DFT results

| compound | space group | case | theory | remark | result |
|---|---|---|---|---|---|
| Ga3Sc2In2N7 | I4/mmm | - | r2SCAN | - | volume per atom 11.1 Å³ per atom |
| barium niobium titanium oxide Ba3Nb2TiO9 | P-3m1 | pressurized to 20 GPa | PET-OMAD-S (machine-learned potential) | - | volume per atom 12.1 Å³ per atom |
| LaCoNb2O7Br | P4/mmm | -1.5% biaxial strain in the (001) plane | r2SCAN | - | volume per atom 14.6 Å³ per atom |
| MgAgCd2Te4 | Ama2 | - | r2SCAN | - | Debye temperature (elastic) 136.5 K |
| cobalt niobium oxide CoNbO3 | R-3 | - | WC | not the ground state; doubtful: it includes the strain energy of another functional's geometry | ΔHf -1.82 eV per atom |
| tantalum niobium molybdenum carbide TaNb6MoC4 | P3m1 | - | HSE06 | - | ΔHf -0.62 eV per atom |
| Cd5 Hg1 Se3 Te3 | Pm | - | SCAN | doubtful: it includes the strain energy of another functional's geometry | ΔHf -0.49 eV per atom |
| titanium cobalt rhodium silicide TiCoRhSi | Cmmm | pressurized to 5 GPa | r2SCAN | - | lattice parameter a 5.456 Å; cell length b 6.643 Å; cell length c 10.90 Å; volumetric mass density 7.996 g/cm3; nearest-neighbor distance averaged over all atoms 2.532 Å; minimum first-shell distance around Si 2.512 Å |
| Ba2RhAu | R3m | - | PET-OMat-S (machine-learned potential) | - | lowest q = 0 optical phonon frequency ν_opt (minus sign if imaginary) 49.22 cm-1 |
| MgAl2GeO6 | P-3m1 | - | r²SCAN+D3(BJ) | - | harmonic average of the effective mass of holes over crystal directions 1.268 mₑ; optical transition energy (median) 11.31 eV |
| Al3 Cu2 Ni1 Sc2 Zr1 | Amm2 | ε_biax = +1.5% in the (100) plane | HSE06 | doubtful | energy difference ΔE with respect to the unstrained lattice 2.399 meV/atom |
| Ba2 O1 S1 | Pmma | - | WC | - | volume per atom 25.4 Å³ per atom |